Simulation summary

DFT (PBEsol) run on ferric oxide, film, in (100) orientation,, thickness ≈ 10 Å, V substituted for the outermost Fe finished: DOS within ~0.2 eV of E_F = 0.597 states/eV per atom, spin polarisation near the Fermi level = -85.28 %, maximum site-projected spin moment = 3.389 μB
BEEF-vdW run on (001)-oriented La3PAs2 surface in Immm, slab thickness = 6.4 Å finished: DOS within ~0.2 eV of E_F = 0.568 states/eV per atom
TASK run on molybdenum chromium carbide (MoCrC) in P3m1 finished: DOS within ~0.2 eV of E_F = 0.580 states/eV per atom, average band velocity magnitude at E_F = 4.748 10⁵ m/s
DFT (PBEsol) run on calcium iridium phosphide (CaIrP), film, in (100) orientation,, slab thickness of about 8 Å, surface indexed in the ordered cell finished: DOS within ~0.2 eV of E_F = 0.443 states/eV per atom
r2SCAN+SOC run on hafnium gallium nitride (Hf2GaN) in R-3m, (11-20) facet, slab thickness = 9.5 Å finished: DOS within ~0.2 eV of E_F = 0.384 states/eV per atom
DFT (PBEsol) run on Ti-Pd-Au compound TiPdAu2 in Pmmn, (100) facet, slab thickness = 4.7 Å finished: DOS within ~0.2 eV of E_F = 0.655 states/eV per atom
r2SCAN meta-GGA run on iron palladium aluminum boride (Fe2PdAl2B2) in Cmmm, (100) facet, slab thickness = 4.3 Å finished: DOS within ~0.2 eV of E_F = 0.487 states/eV per atom, spin polarisation near the Fermi level = -12.48 %, maximum site-projected spin moment = 2.243 μB
HSE12 run on lanthanum nickel silicide (La3Ni4Si2) in C2/m, (010) facet, slab thickness = 4.0 Å finished: DOS within ~0.2 eV of E_F = 0.378 states/eV per atom
BEEF-vdW run on Y-Sc-Al compound Y5ScAl4 in P4/mmm, (110) facet, slab thickness = 10.1 Å finished: DOS within ~0.2 eV of E_F = 0.992 states/eV per atom
r2SCAN+D3(BJ)-ATM run on (010)-oriented Sn3HgSbAs surface in P21/m, slab thickness = 8.2 Å finished: DOS within ~0.2 eV of E_F = 0.320 states/eV per atom
HSE06 hybrid DFT run on Fe-Co-Ni compound FeCoNi in Pnma, (001) facet, slab thickness = 14.9 Å finished: DOS within ~0.2 eV of E_F = 0.261 states/eV per atom, spin polarisation near the Fermi level = -24.01 %, maximum site-projected spin moment = 3.410 μB
HISS run on Nb-Cu compound NbCu2 in P6/mmm, (10-11) facet, slab thickness = 10.5 Å finished: DOS within ~0.2 eV of E_F = 0.314 states/eV per atom
MS-PBEl run on Zr4Ag in I4/mmm finished: DOS within ~0.2 eV of E_F = 0.834 states/eV per atom
r2SCAN meta-GGA run on Ti5Pd in P4/mmm, (110) surface, 6.1 Å film finished: DOS within ~0.2 eV of E_F = 1.201 states/eV per atom
SG4 run on Mg-La-Zn compound Mg3La2Zn3 in R3m, (11-20) facet, slab thickness = 5.0 Å (remark: doubtful) finished: DOS within ~0.2 eV of E_F = 0.753 states/eV per atom
optB88-vdW run on Sr-Zn-Ga compound SrZnGa in Imm2, (100) facet, slab thickness = 9.2 Å finished: DOS within ~0.2 eV of E_F = 0.559 states/eV per atom
OFR2 run on AgAl3 in Pmmn, (100) surface, 7.3 Å film (remark: doubtful) finished: DOS within ~0.2 eV of E_F = 0.256 states/eV per atom
DFT (PBEsol) run on Ti-Co-Ga compound Ti3Co2Ga3 in P-62m, (10-10) facet, slab thickness = 11.4 Å finished: DOS within ~0.2 eV of E_F = 0.749 states/eV per atom
HSE06 hybrid DFT run on Hf4C3N, film, in (110) orientation,, roughly 11 Å in thickness, a {100} face of the cubic parent, outermost carbon substituted with silicon finished: DOS within ~0.2 eV of E_F = 0.199 states/eV per atom
DFT (PBEsol) run on lanthanum gold silver germanide (LaAuAgGe2) in I-4m2, (100) facet, slab thickness = 8.7 Å finished: DOS within ~0.2 eV of E_F = 0.511 states/eV per atom
HSE06 hybrid DFT run on (11-20)-oriented dizirconium carbide surface in R-3m, slab thickness = 5.0 Å finished: DOS within ~0.2 eV of E_F = 0.683 states/eV per atom
DFT-LDA run on (100)-oriented La3Si2C2 surface in I4/mmm, slab thickness = 7.6 Å finished: DOS within ~0.2 eV of E_F = 0.761 states/eV per atom
r2SCAN meta-GGA run on (001)-oriented rock-salt cerium antimonide surface, slab thickness = 15.7 Å finished: DOS within ~0.2 eV of E_F = 1.003 states/eV per atom, maximum site-projected spin moment = 0.997 μB
DFT (PBEsol) run on ZrAu3 in Pmmn, (100) surface, 4.8 Å film (remark: doubtful) finished: DOS within ~0.2 eV of E_F = 0.659 states/eV per atom
HSE06 hybrid DFT run on tungsten monoboride, film, in (100) orientation,, thickness ≈ 10 Å, Mo substituted for the outermost W finished: DOS within ~0.2 eV of E_F = 0.344 states/eV per atom
DFT (PBEsol) run on scandium iron carbide (ScFeC2) in P4/nmm, (100) facet, slab thickness = 9.9 Å finished: DOS within ~0.2 eV of E_F = 0.529 states/eV per atom, spin polarisation near the Fermi level = -46.38 %, maximum site-projected spin moment = 1.940 μB
optB88-vdW run on niobium selenide (Nb2Se), film, in (100) orientation,, thickness ≈ 14 Å, Sb substituted for the outermost Nb finished: DOS within ~0.2 eV of E_F = 0.452 states/eV per atom
optPBE-vdW run on Co-Pd-Al compound CoPd4Al5 in P4/mmm, (101) facet, slab thickness = 11.6 Å finished: DOS within ~0.2 eV of E_F = 0.407 states/eV per atom, spin polarisation near the Fermi level = 4.02 %, maximum site-projected spin moment = 0.250 μB
r2SCAN+D3(BJ)-ATM run on Sc3Zr in P63/mmc, (0001) surface, 7.6 Å film finished: DOS within ~0.2 eV of E_F = 1.703 states/eV per atom
v2-sregTM run on Ta2NiS4 in P-3m1, sheet, 2 layers finished: DOS within ~0.2 eV of E_F = 0.429 states/eV per atom, spin polarisation near the Fermi level = -5.46 %, maximum site-projected spin moment = 0.842 μB
r2SCAN meta-GGA run on Pu-Rh compound PuRh3 in Pm-3m finished: DOS within ~0.2 eV of E_F = 2.514 states/eV per atom, average band velocity magnitude at E_F = 1.633 10⁵ m/s
r2SCAN meta-GGA run on Ti-Ru-Rh-Zn compound TiRuRhZn in P4mm, (110) facet, slab thickness = 8.6 Å finished: DOS within ~0.2 eV of E_F = 0.576 states/eV per atom